DFT results

| Formula | Symmetry | Case | Method | Remark | Result | experimental value |
|---|---|---|---|---|---|---|
| FeSbO4 | Cmmm | +1.2% uniaxial strain along [010] | r2SCAN | - | lattice constant a 6.457 Å; lattice constant b 6.775 Å; lattice constant c 3.072 Å; density 5.970 g/cm³; mean distance to the nearest neighbour 1.984 Å; shortest distance from Sb to its first shell of neighbours 1.964 Å | unstrained FeSbO4 (rutile, P42/mnm): density 6 g/cm³ (powder) |
| BaPI | Cc | +1.6% biaxial strain parallel to (010) | PBE | - | lattice constant a 10.31 Å; lattice constant b 4.986 Å; lattice constant c 9.815 Å; density 4.386 g/cm³; mean distance to the nearest neighbour 2.883 Å; shortest distance from I to its first shell of neighbours 2.637 Å | - |
| B₂NP | R3m | - | PET-OMat-S (machine-learned potential) | - | bulk modulus 216 GPa | - |
| TiGeO4 | P-421m | on the lattice of HfGeO4 | PBEsol | - | computed band gap 1.24 eV | - |
| ZnMnS₂ (zinc manganese sulfide) | R3m | - | SevenNet-0 (machine-learned potential) | not the ground state | shear modulus (Hill average) 20.59 GPa; Young's modulus (Hill average) 55.79 GPa; elastic constant C11 94.26 GPa; elastic constant C12 50.08 GPa; elastic constant C13 45.42 GPa; elastic constant C33 105.8 GPa | - |
| MgSe (magnesium selenide) | P6₃mc | - | PBE | - | lattice constant a 4.242 Å; lattice constant c 34.53 Å; density 3.187 g/cm³; mean distance to the nearest neighbour 2.594 Å; shortest distance from Mg to another atom 2.591 Å | MgSe (rock salt, Fm-3m): density 4.2 g/cm³ |
| In₂AlP₂As | P3m1 | - | PBEsol | - | computed smallest direct gap 0.626 eV | - |
| Li2PdBr4 | P4/mmm | - | r2SCAN | - | hole mass (harmonic mean over directions) 1.446 m_e | - |